When Sn_4 on H-terminated Si(100)-(2×1), one H per dimer atom (lowest form found, unreacted with the surface) is calculated with rev-vdW-DF2 (remark: the same calculation in r2SCAN+rVV10 missed its lab check; the intact adatom is only metastable; rests on an intact structure that is metastable against reacting with the surface), the Eb/n relative to isolated adatoms (positive = attractive) is 1.30 eV and the reaction energy for cluster(N) → cluster(N−1) + isolated adatom, all adsorbed is 2.09 eV.

When Sn_6 on 2D hexagonal BN (monolayer) (lowest form found, unreacted with the surface) is calculated with PBEsol (remark: the same calculation in r2SCAN+rVV10 missed its lab check), the Eb/n relative to isolated adatoms (positive = attractive) is 2.44 eV, the reaction energy for cluster(N) → cluster(N−1) + isolated adatom, all adsorbed is 3.39 eV, the splitting energy into 4-atom + 2-atom adsorbed clusters is 4.29 eV and the splitting energy into 3-atom + 3-atom adsorbed clusters is 4.99 eV.

We ran PBEsol on Nb_6 cluster adsorbed on Mo(110) (lowest form found, unreacted with the surface) (remark: the same calculation in r2SCAN+rVV10 missed its lab check) and found that its Eb/n relative to isolated adatoms (positive = attractive) is 0.66 eV, its reaction energy for cluster(N) → cluster(N−1) + isolated adatom, all adsorbed is 1.06 eV, its E_form per atom (vs. bulk metal) is 0.20 eV, its splitting energy into 4-atom + 2-atom adsorbed clusters is 0.94 eV and its splitting energy into 3-atom + 3-atom adsorbed clusters is 1.22 eV.

We ran rev-vdW-DF2 on Pd6 cluster on defective freestanding 1L-MoS2, with 1 of every 16 top-face S atoms missing (lowest form found, unreacted with the surface) (remark: the same calculation in r2SCAN+rVV10 missed its lab check; each separated part has a vacancy of its own) and found that its Eb/n relative to isolated adatoms (positive = attractive) is -1.10 eV, its reaction energy for cluster(N) → cluster(N−1) + isolated adatom, all adsorbed is -0.63 eV, its splitting energy into 4-atom + 2-atom adsorbed clusters is -0.17 eV and its splitting energy into 3-atom + 3-atom adsorbed clusters is 0.06 eV.

We ran r²SCAN+rVV10 on the Nb_2 cluster on the bare CoSi2(111) surface, Si-Co-Si trilayer termination (lowest form found, unreacted with the surface) (remark: this method missed its lab check) and found that its Eb/n relative to isolated adatoms (positive = attractive) is -1.23 eV, its reaction energy for cluster(N) → cluster(N−1) + isolated adatom, all adsorbed is -2.46 eV, its E_form per atom (vs. bulk metal) is 0.45 eV and its energy released per atom on forming the adsorbed cluster from free gas-phase atoms (positive if exothermic) is 6.31 eV.

When an adsorbed Pd6 cluster on the basal plane of monolayer 1T-HfS2 (lowest form found, unreacted with the surface) is calculated with HSE06+D3(BJ)//r²SCAN+rVV10 (remark: the same calculation in r2SCAN+rVV10 missed its lab check; a larger cell may hold a lower, longer shape), the Eb/n relative to isolated adatoms (positive = attractive) is -0.29 eV and the energy released per atom on forming the adsorbed cluster from free gas-phase atoms (positive if exothermic) is 2.98 eV.

When Mg_2 cluster on the bare buckled-dimer Ge(100) surface in its p(2×2) cell (lowest form found, unreacted with the surface) is calculated with r²SCAN+rVV10 (remark: this method missed its lab check; may include a change of the surface itself; the flat form may be barely stable, or a saddle; the flat form isn't level), the Eb/n relative to isolated adatoms (positive = attractive) is 0.05 eV, the reaction energy for cluster(N) → cluster(N−1) + isolated adatom, all adsorbed is 0.09 eV, the E_form per atom (vs. bulk metal) is -0.16 eV and the energy released per atom on forming the adsorbed cluster from free gas-phase atoms (positive if exothermic) is 1.98 eV.

We ran PBEsol on a 6-atom Cu cluster on α-cristobalite SiO2(101) with 4.9 single silanols per nm² (lowest form found, unreacted with the surface) (remark: the same calculation in r2SCAN+rVV10 missed its lab check; the intact adatom is only metastable; a cluster changed between flat and heaped in this method; the flat form isn't level) and found that its Eb/n relative to isolated adatoms (positive = attractive) is 1.76 eV.